GGA-PBE gives Al3NPAs (P3m1) (-0.75% uniaxial strain along [0001]) an a-axis lattice constant of 3.694 Å, a unit-cell edge length c of 9.102 Å, a crystallographic density D_x of 3.100 g/cc, an average nearest-neighbor distance of 2.161 Å, a shortest bond length from Al to its first coordination sphere of 1.894 Å and a d_max from Al to its first coordination shell of 2.444 Å. GGA-PBE gives monoclinic Ta3VO10 (Pm, #6) an a-axis lattice constant of 3.928 Å, a unit-cell edge length b of 3.817 Å, a unit-cell edge length c of 12.82 Å, a crystallographic density D_x of 6.510 g/cc, an average nearest-neighbor distance of 1.857 Å and an interaxial angle β in the conventional cell of 90.09 degrees. GGA-PBEsol gives B2 W0.5Mo0.5 (CsCl-type input structure) an a-axis lattice constant of 3.141 Å, a crystallographic density D_x of 14.99 g/cc, an average nearest-neighbor distance of 2.721 Å and a minimum nearest-neighbour distance for W of 2.721 Å. GGA-PBEsol predicts that tetragonal InGeSbTe4 (I-4m2, #119) has an a-axis lattice constant of 5.985 Å, a unit-cell edge length c of 11.76 Å, a crystallographic density D_x of 6.463 g/cc, an average nearest-neighbor distance of 2.952 Å, a shortest bond length from Sb to its first coordination sphere of 2.992 Å and a d_max from Sb to its first coordination shell of 3.014 Å. Experiment gives InGeSbTe4 (trigonal) a density of 6.4722 g/cm³ (X-ray density from lattice parameters). GGA-PBEsol gives orthorhombic CoNiGeSi (Pmm2, #25) (-1.5% axial strain in the [100] direction) an a-axis lattice constant of 2.886 Å, a unit-cell edge length b of 3.402 Å, a unit-cell edge length c of 14.39 Å, a crystallographic density D_x of 7.695 g/cc, an average nearest-neighbor distance of 2.344 Å and a shortest bond length from Ge to its first coordination sphere of 2.377 Å. LDA predicts that TiNbSi2 (Pmmm) (-1.5% uniaxial strain along [010]) has an a-axis lattice constant of 3.551 Å, a unit-cell edge length b of 3.683 Å, a unit-cell edge length c of 4.444 Å, a crystallographic density D_x of 5.626 g/cc, an average nearest-neighbor distance of 2.558 Å and a shortest bond length from Nb to its first coordination sphere of 2.558 Å. LDA gives L12 MnPt3 an a-axis lattice constant of 3.838 Å, a crystallographic density D_x of 18.80 g/cc and an average nearest-neighbor distance of 2.714 Å. In the lab, MnPt3 (Pm-3m) shows a = 3.89 Å (Cu3Au type, X-ray diffraction). LDA gives tetragonal ordered Mg0.5Zn0.5O (P-4m2, #115) (-3% (001) biaxial strain) an a-axis lattice constant of 3.120 Å, a unit-cell edge length c of 4.633 Å, a crystallographic density D_x of 4.481 g/cc, an average nearest-neighbor distance of 1.940 Å, a shortest bond length from Zn to its first coordination sphere of 1.950 Å and a d_max from Zn to its first coordination shell of 1.950 Å.